## Cu7AgS4 (Cm)
rVV10 results
remark: doubtful: the cell and its end members may not have kept one structure
energy of mixing from Cu2S and Ag2S in the C2/m structure: 10.11 meV/atom